Ag2PS4 in I-42m by r2SCAN (remark: doubtful) → lattice parameter c 7.979 Å
cubic BaPdF$_6$ in #225 by HSE12s → cell volume per atom 22.0 Å^3/atom
rhombohedral SnZrCl$_6$ in #148 by GLLB-SC → m$_h$* (harmonic average over directions) 1.184 m0
hexagonal SrPdO$_3$ in #186 by PBEsol+DMFT → largest long-lived d-shell local moment in the paramagnetic state 0.000 μ_B, instantaneous d-shell moment (maximum over sites) 1.106 μ_B